LiAgB2S4 (I-4) by LAK → mixing energy relative to LiBS2 and AgBS2 in the I-42d structure 8.085 meV atom⁻¹